Crystal & System & Theory & Remark & Thermodynamic charge transition level ε(+2/0) above the valence-band maximum of bixbyite In$_{2}$O$_{3}$ [eV] \\
\hline
an O vacancy with added S near the interface of amorphous Al2O3 on bixbyite In2O3(001) & 0.1 Å into the amorphous Al2O3 from interface 1 & HSE & one site in one model; this method missed its lab check & 1.87 \\